DFT results

Task: estimate the r²SCAN result for FeNi (C2/m).
Answer: distance between the nearest iron and nickel atoms 2.46 angstrom

Task: estimate the r²SCAN result for La2ZrPd9 (P4/mmm).
Answer: Pd–Pd nearest-neighbor distance 2.80 angstrom, distance between the nearest zirconium and palladium atoms 2.80 angstrom and distance between the nearest lanthanum and palladium atoms 2.92 angstrom

Task: estimate the r2SCAN+rVV10 result for Tl3La2NpTe6 (C2/m).
Answer: distance between the nearest neptunium and tellurium atoms 3.17 angstrom, distance between the nearest lanthanum and tellurium atoms 3.22 angstrom and distance between the nearest thallium and tellurium atoms 3.45 angstrom

Q: What does r²SCAN give for BaRh3As2 (C2/m)?
A: The distance between the nearest rhodium and arsenic atoms is 2.40 angstrom and the distance between the nearest barium and arsenic atoms is 3.36 angstrom.

Task: estimate the r2SCAN+rVV10 result for Sr2Sb2S5 (Ima2).
Answer: distance between the nearest antimony and sulfur atoms 2.41 angstrom and distance between the nearest strontium and sulfur atoms 2.91 angstrom

Task: estimate the r²SCAN result for CrMn6GaN2 (P4/mmm).
Answer: distance between the nearest manganese and nitrogen atoms 1.94 angstrom, distance between the nearest manganese and gallium atoms 2.79 angstrom and distance between the nearest chromium and manganese atoms 2.81 angstrom

Q: What does r2SCAN+rVV10 give for Tl3PaV2Te6 (C2/m)?
A: The distance between the nearest vanadium and tellurium atoms is 2.86 angstrom, the distance between the nearest protactinium and tellurium atoms is 3.00 angstrom and the distance between the nearest thallium and tellurium atoms is 3.36 angstrom.

Task: estimate the r2SCAN+U result for NaMn2Mo2O10H3 (C2/m).
Answer: distance between the nearest oxygen and hydrogen atoms 0.98 angstrom, distance between the nearest molybdenum and oxygen atoms 1.74 angstrom, distance between the nearest manganese and oxygen atoms 2.16 angstrom and distance between the nearest sodium and oxygen atoms 2.49 angstrom

Task: estimate the r2SCAN+U result for MnV3O8 (Cm).
Answer: distance between the nearest vanadium and oxygen atoms 1.61 angstrom and distance between the nearest manganese and oxygen atoms 1.92 angstrom

Q: What does r2SCAN+rVV10 give for cubic RbSrCl3?
A: The distance between the nearest strontium and chlorine atoms is 2.80 angstrom and the distance between the nearest rubidium and chlorine atoms is 3.96 angstrom.

Q: What does r2SCAN+U give for V2F7 (C2/c)?
A: The distance between the nearest vanadium and fluorine atoms is 1.74 angstrom.

Q: What does r2SCAN+rVV10 give for K2TlLaBr6 (R3)?
A: The distance between the nearest lanthanum and bromine atoms is 2.94 angstrom, the distance between the nearest potassium and bromine atoms is 3.21 angstrom and the distance between the nearest thallium and bromine atoms is 3.21 angstrom.

Q: What does r2SCAN+rVV10 give for PdPt3Se8 (R-3m)?
A: The distance between the nearest palladium and selenium atoms is 2.51 angstrom and the distance between the nearest platinum and selenium atoms is 2.51 angstrom.

Q: What does r²SCAN give for Ti3Pt2Ga (P4/mmm)?
A: The distance between the nearest titanium and platinum atoms is 2.76 angstrom and the Ga–Ga nearest-neighbor distance is 2.82 angstrom.

Q: What does r²SCAN give for NiPo (P63/mmc)?
A: The Ni–Ni nearest-neighbor distance is 2.68 angstrom and the distance between the nearest nickel and polonium atoms is 2.76 angstrom.

Task: estimate the r²SCAN result for NbV3Ru2 (Cmmm).
Answer: distance between the nearest vanadium and ruthenium atoms 2.58 angstrom and distance between the nearest niobium and vanadium atoms 2.62 angstrom

Q: What does r2SCAN+rVV10 give for YAg5Te4 (Immm)?
A: The distance between the nearest silver and tellurium atoms is 2.80 angstrom and the distance between the nearest yttrium and tellurium atoms is 3.12 angstrom.

Q: What does r²SCAN give for SrLa4Al4TiO15 (Pmma)?
A: The distance between the nearest aluminum and oxygen atoms is 1.89 angstrom, the distance between the nearest titanium and oxygen atoms is 1.91 angstrom, the distance between the nearest lanthanum and oxygen atoms is 2.62 angstrom and the distance between the nearest strontium and oxygen atoms is 2.69 angstrom.

Q: What does r2SCAN+rVV10 give for Tl2HoInI6 (R3)?
A: The distance between the nearest holmium and iodine atoms is 3.00 angstrom, the distance between the nearest indium and iodine atoms is 3.34 angstrom and the distance between the nearest thallium and iodine atoms is 3.46 angstrom.

Task: estimate the r2SCAN+rVV10 result for indium(II) chloride (Pnna).
Answer: distance between the nearest indium and chlorine atoms 2.38 angstrom

Q: What does r2SCAN+rVV10 give for C16H14AuI3N2S4 (P21/m)?
A: The I–I nearest-neighbor distance is 2.91 angstrom.

Task: estimate the r²SCAN result for Sr2ZrPt4Sn3 (P-4m2).
Answer: distance between the nearest platinum and tin atoms 2.64 angstrom, distance between the nearest zirconium and platinum atoms 2.73 angstrom and distance between the nearest strontium and platinum atoms 3.46 angstrom

Task: estimate the r2SCAN+rVV10 result for LiHgInBr4 (C2/m).
Answer: distance between the nearest indium and bromine atoms 2.52 angstrom, distance between the nearest lithium and bromine atoms 2.52 angstrom and distance between the nearest mercury and bromine atoms 3.51 angstrom

Task: estimate the r²SCAN result for La4RuIr2 (C2/m).
Answer: distance between the nearest lanthanum and ruthenium atoms 2.84 angstrom and Ir–Ir nearest-neighbor distance 2.89 angstrom

Task: estimate the r²SCAN result for Ba2Pt6SnAs (C2/m).
Answer: distance between the nearest platinum and arsenic atoms 2.49 angstrom, distance between the nearest platinum and tin atoms 2.66 angstrom and distance between the nearest barium and platinum atoms 3.22 angstrom

Task: estimate the r2SCAN+rVV10 result for Sr2GaBi5 (I4mm).
Answer: distance between the nearest gallium and bismuth atoms 3.13 angstrom and distance between the nearest strontium and bismuth atoms 3.45 angstrom

Task: estimate the r²SCAN result for Ti2VPd (Ama2).
Answer: Ti–Ti nearest-neighbor distance 2.48 angstrom, distance between the nearest titanium and vanadium atoms 2.48 angstrom and distance between the nearest titanium and palladium atoms 2.75 angstrom

Task: estimate the r²SCAN result for Mg5Rh2Ag (Pbam).
Answer: distance between the nearest magnesium and silver atoms 2.69 angstrom and distance between the nearest magnesium and rhodium atoms 2.76 angstrom

Q: What does r2SCAN+rVV10 give for C15H10F3NO2 (P21)?
A: The distance between the nearest carbon and hydrogen atoms is 1.08 angstrom, the distance between the nearest carbon and oxygen atoms is 1.23 angstrom, the distance between the nearest carbon and fluorine atoms is 1.35 angstrom, the C–C nearest-neighbor distance is 1.38 angstrom, the distance between the nearest oxygen and nitrogen atoms is 1.38 angstrom and the distance between the nearest carbon and nitrogen atoms is 1.39 angstrom.

Q: What does r²SCAN give for Na2LiRhH4 (Cmcm)?
A: The distance between the nearest rhodium and hydrogen atoms is 1.65 angstrom, the distance between the nearest lithium and hydrogen atoms is 2.04 angstrom and the distance between the nearest sodium and hydrogen atoms is 2.20 angstrom.

Q: What does r²SCAN give for Rb2CeO3 (C2/m)?
A: The distance between the nearest cerium and oxygen atoms is 2.30 angstrom and the distance between the nearest rubidium and oxygen atoms is 2.71 angstrom.

Task: estimate the r2SCAN+rVV10 result for Ag2AlAsSe4 (I-4).
Answer: distance between the nearest aluminum and selenium atoms 2.39 angstrom, distance between the nearest arsenic and selenium atoms 2.60 angstrom and distance between the nearest silver and selenium atoms 2.63 angstrom